ωB97X-D3(BJ) run on gaseous Co(acac)(C4H6), name: (acetylacetonato)(butadiene)cobalt finished: Co Hirshfeld charge = 0.24 e, Hirshfeld partial charge on the acetylacetonate (acac) group = -0.24 e, Hirshfeld charge on the butadiene ligand = 0.01 e, integrated spin density on the Co atom (Hirshfeld partitioning) = 2.06, Hirshfeld spin population on the 2,4-pentanedionato ligand = 0.10, Hirshfeld spin population on the butadiene ligand = -0.16
ωB97X-D3(BJ) run on gaseous Co(CO)(NO)(NMe3)⁺, doublet, cation of: carbonyl(nitrosyl)(trimethylamine)cobalt finished: Co Hirshfeld charge = 0.30 e, Hirshfeld charge on the CO ligand = 0.18 e, Hirshfeld charge of the NO ligand = 0.09 e, Hirshfeld charge of the N(CH3)3 ligand = 0.43 e, integrated spin density on the Co atom (Hirshfeld partitioning) = 1.88, Hirshfeld fragment spin population ρ_spin of the carbonyl ligand = -0.01